Computed values

Task: estimate the r2SCAN molecular dynamics result for one impact of a neutral 50 eV Ar atom on (0001) surface of α-quartz SiO₂ with 9.7 geminal silanols per nm², after 9.7 OH/nm² have been substituted by Cl (incident at 90° to the surface plane, undeflected path 1.93 Å from Cl and 0.54 Å from O, respectively 0.7 Å above and 1.4 Å below the highest host atom, depth positive below that atom, target temperature 0 K) (remark: one trajectory, not a mean).
Answer: potential energy change ΔV at 26.5 fs along the trajectory 13.54 eV, potential energy change ΔV at 30.4 fs along the trajectory 20.19 eV, potential energy change ΔV at 78.4 fs along the trajectory 29.18 eV, potential energy change ΔV at 226.3 fs along the trajectory 21.31 eV, potential energy change ΔV at 423.1 fs along the trajectory 15.51 eV and potential energy change ΔV at 588.7 fs along the trajectory 13.00 eV

Task: estimate the r²SCAN result for a Ga atom (bonded to 4 O at 1.84 to 1.89 Å) in amorphous mixed oxide of indium, gallium and zinc in the atomic proportions 2:1:3 (quenched sample no. 4, free of defects) (remark: such values missed their lab check; a learned potential made the glass).
Answer: ⁷¹Ga quadrupolar coupling constant C_Q -16.7 MHz and EFG asymmetry parameter η 0.44

Task: estimate the DD-r2SCAN result for Ca-site Y (YCa) in α-calcium difluoride (spin-polarized, total moment 1 μB at charge state 0 and 0 μB at charge state -1, not the lowest-energy structure but a metastable one at charge state -1) (remark: one charge is never the lowest (negative U)).
Answer: (-/0) charge transition level above the VBM 12.17 eV and (-/0) charge transition level below the CBM 0.59 eV

Q: What does rev-vdW-DF2 give for SiHCl₃* scission to SiHCl₂* + Cl* on Si-terminated CoSi₂ (111) precovered by 3.4 C5H4Et (EtCp) nm⁻² (simulation cell of 1.49 nm² in the surface plane) (remark: not checked against measurements; the layer rearranges into a lower form than its reference; the layer has a lower arrangement that the search missed)?
A: The reaction energy for separately adsorbed reactants and products is -0.10 eV.

Task: estimate the ωB97M-V/C-PCM//B3LYP-D4 result for Si-Ge bond breaking by HF₂⁻(aq) in SiGe modeled as a Si(OH)F₂-GeH₃ cluster (3 added explicit waters, c(etchant) = 1 mol/L, along the associative path) (remark: this method missed its lab check).
Answer: G(INT4) − G(separated reactants), bond broken, new group on the center, 25 °C 0.9 kJ/mol and Gibbs free energy change from the separated reactants to the product complex at 25 °C -119.9 kJ/mol

Task: estimate the harmonic transition-state theory on RPBE//rev-vdW-DF2 result for *CH₃C(N)NC → *CH₂C(N)NC + *H on the Al/Ru-terminated RuAl(110) facet.
Answer: lg(k_fwd/s⁻¹) at 200 °C 0.6, lg(k_fwd/s⁻¹) at 300 °C 2.6, lg(k_fwd/s⁻¹) at 400 °C 4.0 and log₁₀(k_−1/s⁻¹), reverse step, per site with θ = 1 for each reacting adsorbate, T = 300 °C 6.2

Task: estimate the r²SCAN result for lanthanum impurity atoms dissolved in moly disilicide [I4/mmm] (chemical-potential range limited by precipitation of the pure elements or by vacancies forming spontaneously, without other compounds as competing phases) (remark: this method missed its lab check; may not be converged with the cell's size; this route is in doubt).
Answer: activation energy for Si-vacancy-mediated diffusion at equilibrium under Mo-rich conditions, referenced to the most stable site 1.20 eV and equilibrium activation energy for diffusion by the Si vacancy mechanism, relative to its most stable site (Si-rich limit) 1.90 eV

Q: What does PBEsol on r2SCAN geometries give for Pt diffusing interstitially in tantalum(III) nitride [P6̄2m] (remark: not checked against measurements; may not be converged with the cell's size)?
A: The formation energy of the highest transition state for Pt migration, referenced to bulk Pt is 10.72 eV.

Task: estimate the PBEsol result for the band of the C-C stretch of CH bonded to two C and Ru (mixed with the bend of CH bonded to two C and Ru; the higher in wavenumber of 2 such; 2 modes per cell) at the reacting site after the step N-H* + RuCp2 → N-Ru(C5H5)* + CpH on β-Si₃N₄(0001) with surface densities of 6.0 nm⁻² for NH₂ and 6.0 nm⁻² for NH (lateral cell size 1.5 nm²) (remark: not checked against measurements; the product may have lower forms).
Answer: infrared band strength per cell for out-of-plane polarisation 1.4 km/mol

Task: estimate the r²SCAN result for a knocked-on silicon atom in disilicon dinitride oxide (sinoite, lattice a > b > c, PKA coordinated by 3 N + 1 O, 200 atoms, T = 0 K, launched ≈3° off [100], 59° off the direction to a bonded neighbour, its line missing the N atom 0.9 Å ahead by 1.5 Å, E_PKA = 51.4 eV, one trajectory) (remark: not checked against measurements; run without spin, though a magnetic state lies lower).
Answer: stored defect energy after relaxation 19.50 eV

Q: What does r²SCAN give for a Si vacancy with added H near the interface of Si₃N₄ on Si(001) (at a depth of 1.2 Å in the Si from interface 1) (remark: one site in one model; includes a wider rearrangement of the stack; its rebonding leaves an atom further out short of a bond; not checked against measurements)?
A: The binding energy E_b (> 0 if bound) with respect to the H interstitial 8.5 Å deep in Si, for E_F at the Si VBM is 2.32 eV.

Task: estimate the r2SCAN-D4//ωB97X-D3(BJ) result for the gas-phase dissociative ionization e⁻ + Cr(CO)4(NCMe) → Cr(CO)3(NCMe)⁺ (rearranged) + CO + 2 e⁻ (NCMe: acetonitrile) (remark: not checked against measurements; a ground state's spin is unsure).
Answer: 0 K thermochemical limit for the reaction 8.34 eV

Task: estimate the HSE06 ΔSCF on r2SCAN+rVV10 geometries result for a surface Al atom (bonded to 5 O; 2.4 Å below the adsorbate-free surface's top heavy atom) beside intact adsorbed acetic acid on clean surface of Al₂O₃ in the amorphous phase (adsorbate coverage of 0.90 per nm²) (remark: one small patch, and a learned potential made the glass; at best metastable, as a reacted form is lower).
Answer: Al 2p3/2 binding energy shift relative to the substrate peak 0.18 eV

Task: estimate the r²SCAN result for a Zn atom (neighbours O at 1.87, 1.92 and 2.00 Å; nearest metal Ga at 2.64 Å; 4.89 Å from the defect) at an O vacancy holding one H (charge 0; as H on metal; the missing O was bonded to 2 Ga and 2 Zn; nearest metals Ga at 1.8 Å, Zn at 1.8 Å, Zn at 2.5 Å, Ga at 2.6 Å and Zn at 3.3 Å) in amorphous In-Ga-Zn oxide (In:Ga:Zn = 1:1:4) (remark: a learned potential made the glass; it may ionize in a larger cell; this form is never the stable one in HSE06).
Answer: site-projected s spin magnetisation (PAW sphere) 0.023 electrons, p-orbital spin population in the atom's PAW sphere 0.037 electrons and d contribution to the atomic spin moment inside the PAW sphere 0.022 electrons

Q: What does HSE06 give for an O vacancy near the interface of Al2SiO5 on GaN(0001) (4.0 Å into the amorphous Al2SiO5 from interface 1, the Ga face, (0001), of GaN against Al2SiO5, at a site bonded to 2 Al + 1 Si, Fermi level at the VBM of GaN, against O2 molecules) (remark: one site in one model; a nearby site is lower; a lower state of another sort isn't counted; includes a wider rearrangement of the stack; not checked against measurements)?
A: The E_f (q = +1) is 3.87 eV.

Task: estimate the rev-vdW-DF2 result for the surface reaction N₂H₄* → NH₂NH* + H* over Rh(211) in the presence of 1.7 adsorbed acac groups per nm² (1.78 nm² cell, acac: acetylacetonate).
Answer: length of the breaking N-H bond in the transition state 1.58 Å, magnitude of the imaginary frequency at the transition state in the rigid-slab approximation 878 1/cm, net adsorbate charge at the transition state from Bader analysis 0.00 e and ZPE correction to the forward barrier -0.26 eV

Task: estimate the HISS result for a vacancy–N defect pair (VO–NO) in β-gallium sesquioxide (O sites with 4 Ga ligands, mean bond length 2.01 Å, and 4 Ga ligands, mean bond length 2.01 Å, net spin moment 1 μB when the charge is +2 and 0 μB when it is +1, metastable geometry at charge +2).
Answer: offset ΔQ of the potential energy curve minima for charge states +2 and +1 3.40 amu^½ Å and largest shift in atomic position between the relaxed +2 and +1 charge states 0.31 Å

Task: estimate the TASK on r2SCAN geometries result for F-43m AlAs containing 6.8×10²⁰ cm⁻³ of Ge_As defects (3.12% of As sites) (neutral dopants arranged periodically, fixed undoped r2SCAN cell, without spin-orbit interaction) (remark: the same calculation in HSE06 missed its lab check).
Answer: optical mass m_opt of the pristine host in the rigid-band approximation (RBA) at equivalent hole doping 0.554 m₀ and rigid-band unscreened plasma energy of the pristine host at equal hole density 1.30 eV

Q: What does HSE06 on r2SCAN geometries give for an O atom (bonded to 1 In, 1 Ga and 2 Zn; 3.07 Å from the defect) at an O vacancy (charge 0; the missing O was bonded to 2 Ga and 1 Zn; nearest metals Ga at 1.6 Å, Ga at 1.7 Å, Zn at 2.7 Å, Ga at 3.4 Å and Zn at 3.5 Å) in amorphous mixed oxide of indium, gallium and zinc in the atomic proportions 2:3:1 (remark: such values missed their lab check; a learned potential made the glass)?
A: The ¹⁷O quadrupolar coupling constant C_Q is 1.87 MHz.

Q: What does rev-vdW-DF2 give for the SiH₄* + Br* → SiH₃* + HBr* step on Si-terminated Mo₃Si(110) bearing a Br precoverage of 7.4 atoms per nm² (simulation cell of 1.35 nm² in the surface plane) (remark: this method missed its lab check on clean surfaces' barriers; the barrier may be too high, as the path starts above the reactants' lowest state; the layer rearranges into a higher form than its reference, and a lower one may exist; only an estimate, as no saddle converged)?
A: The reaction barrier referenced to the separately adsorbed reactants is 3.27 eV.

Task: estimate the PBEsol ΔSCF on r2SCAN geometries result for a Ga–Ga defect pair (GaZr–GaZr) in monoclinic zirconium(IV) oxide (charge 0, atom: Ga with 5 O at 1.88 to 2.35 Å, part of the defect) (remark: such values missed their lab check, which had only other elements).
Answer: Ga 2p binding energy minus that of gallium substituting for zirconium in charge state -1 0.46 eV

Task: estimate the harmonic transition-state theory on RPBE//rev-vdW-DF2 result for Si₂H₆* → SiH₃SiH₂* + H* over Si-terminated NiSi₂(111) in the presence of 1.7 PF₃ per nm² (simulation cell of 1.15 nm² in the surface plane).
Answer: log10 of the unblocked reaction probability per gas-surface encounter at 300 °C (no blocking by the layer) -10.5

Q: What does r2SCAN+rVV10 give for the etch step CF3I(g) → CF3 (on 1 In) + I (on 1 P) (CF3I breaking its C-I bond) on unpassivated InP(110) surface (lateral cell area of 1.47 nm²)?
A: The iodine-carbon distance in the transition-state geometry, for the bond that breaks is 2.79 Å and the lower bound on the imaginary frequency of the transition state is 151 1/cm.

Task: estimate the PBE0-D3(BJ)/SMD//B3LYP-D4 result for the H₂O₂/NH₃(aq) oxidation of SiH₃-H (Si-H bond) (multi-step oxidation pathway, 3 extra explicit waters, 1 mol L⁻¹ pre-associated etchant) (remark: this method missed its lab check).
Answer: ΔG of the reactant complex vs. separated reactants (25 °C) 24.1 kJ/mol, free energy of the Si–O bond-forming transition state TS1 relative to the isolated reactants at 25 °C 58.2 kJ/mol, Gibbs free energy change for forming the intermediate adduct from the separated reactants at 25 °C 54.2 kJ/mol, second transition-state free energy at 25 °C for oxygen–hydrogen bond formation with hydrogen transfer and cleavage of the Si–H and O–O bonds, referenced to infinitely separated reactants 96.1 kJ/mol and Gibbs free energy change from the separated reactants to the product complex at 25 °C -394.7 kJ/mol

Task: estimate the LAK on r2SCAN geometries result for a Ga atom (with a share of the trapped electrons; neighbours O at 1.85, 1.89 and 2.00 Å; nearest metal Ga at 2.56 Å; 1.57 Å from the defect) at an O vacancy (charge 0; the missing O was bonded to 1 In, 2 Ga and 1 Zn; nearest metals Ga at 1.6 Å, Ga at 1.6 Å, In at 2.2 Å, Zn at 2.4 Å and In at 3.7 Å) in amorphous In-Ga-Zn oxide (In:Ga:Zn = 2:1:1) (remark: such values missed their lab check; a learned potential made the glass).
Answer: ⁷¹Ga quadrupolar coupling constant C_Q -20.5 MHz and EFG asymmetry parameter η 0.81

Task: estimate the binary-encounter-Bethe (BEB) theory on Hartree-Fock orbitals with an ωB97M-V threshold result for gaseous Mg(NMe2)2 (name: bis(dimethylamido)magnesium) (remark: this method missed its lab check).
Answer: peak electron-impact TICS 19.4 Å²

Q: What does r2SCAN+rVV10 give for the reaction P=O + H2 → P(H)-OH of one molecule with one P=O bond in BPSG dielectric containing three boron and two phosphorus atoms per 14 silicon atoms (represented by Si₂₈B₆P₄O₇₅) (at one 1.45 Å bond picked as typical, with the attacked P bonded to O at 1.45, O at 1.56, O at 1.56 and O at 1.58 Å, and the double bond's O to 1 P, in the product) (remark: the glass is a bond-switching model)?
A: The d(P_attacked–O_double bond) is 1.60 Å, the P(attacked)–H(attacking, from the molecule) distance is 1.42 Å, the internuclear distance r between the attacking and transferred H atoms of the molecule is 2.96 Å and the length from the double bond's O to the transferred H is 0.97 Å.

Task: estimate the r²SCAN result for a N–Al defect pair (NC–AlSi) in 4H-carborundum (4H host, complex of charge 0 spanning the Si site (4 C atoms 1.88–1.89 Å away) and the C site (4 Si atoms 1.88–1.90 Å away)).
Answer: ⟨q_Bader⟩ over 3 Si atoms at 2.4 Å from the defect centre 2.79 e, ⟨q_Bader⟩ over 3 C atoms at 2.5 Å from the defect centre -2.78 e, ⟨q_Bader⟩ over 4 C atoms at 3.2 Å from the defect centre -2.73 e, ⟨q_Bader⟩ over 2 C atoms at 3.6 Å from the defect centre -2.74 e and ⟨q_Bader⟩ over 2 C atoms at 3.8 Å from the defect centre -2.74 e

Task: estimate the harmonic transition-state theory on optB88-vdW//rev-vdW-DF2 result for the reaction Ir(EtCp)(chd)* → Ir(cyclo[C(CHCH3)CHCHCHCH])(chd)* + H* on Ir(111) precovered with 5.6 NH per nm² (1.61 nm² cell, chd: 1,3-cyclohexadiene) (remark: the same calculation in rev-vdW-DF2 missed its lab check on clean surfaces' barriers; the layer rearranges into a lower form than its reference; the barrier may be too high, as the path starts above the reactants' lowest state; counts from the reactant's rearranged layer; the top may be too high, as its layer is in a higher form than the reactant's; the search may have missed a lower arrangement of the layer; may be too fast, as any rise to the separated fragments isn't counted).
Answer: lg(k_fwd/s⁻¹) at 200 °C -2.6, lg(k_fwd/s⁻¹) at 300 °C 0.0 and lg(k_fwd/s⁻¹) at 400 °C 1.9

Task: estimate the r2SCAN+rVV10//rev-vdW-DF2 result for the reaction Ni(iPr-dad)2(g) + 12 H2O2(g) → Ni(s) + 12 CO2(g) + 4 HCN(g) + 26 H2(g) (iPr-dad: 1,4-diisopropyl-1,4-diazabutadiene) (remark: this method missed its lab check, putting depositions too far uphill).
Answer: electronic contribution to the reaction energy -19.21 eV, Gibbs free energy of reaction at 200 °C and 1 bar partial pressure of each gas -42.16 eV, Gibbs free energy of reaction at 300 °C and 1 bar partial pressure of each gas -45.81 eV and Gibbs free energy of reaction at 400 °C and 1 bar partial pressure of each gas -49.50 eV

Q: What does rev-vdW-DF2 give for an ordered monolayer of the thiol C11H24OS (R-SH → RS* + H*, R = 11-hydroxyundecyl, H* on a surface anion) on bare rutile TiO₂(110) (1-molecule cell, 2.61 molecules/nm²) (remark: this kind of calculation missed its lab check; sensitive to the slab's thickness)?
A: The z_max(molecules) − z_max(uncoated surface), excluding H atoms is 7.7 Å.

Q: What does harmonic transition-state theory on RPBE//rev-vdW-DF2 give for the reaction AlH(Me-amd)* → Al(Me-amd)* + H* on Al/Cu-terminated η2-CuAl(001) (axes b < c < a) (Me-amd: N,N'-dimethylacetamidinate) (remark: the barrier may be too low, as DFT didn't follow the whole path)?
A: The lg(k_fwd/s⁻¹) at 200 °C is 3.2, the lg(k_fwd/s⁻¹) at 300 °C is 5.3, the lg(k_fwd/s⁻¹) at 400 °C is 6.7 and the log₁₀(k_−1/s⁻¹), reverse step, per site with θ = 1 for each reacting adsorbate, T = 300 °C is 11.7.